First-principles data

tetragonal RuIr2Co [I-4m2], Pt substituting for Ru (PtRu), 12.5% Pt-doped by r2SCAN meta-GGA (remark: doubtful: the cells may be in different spin or electronic states, so their differences needn't come from the stated change) -> density of states within about 0.4 eV of the Fermi level 0.952 states/eV per atom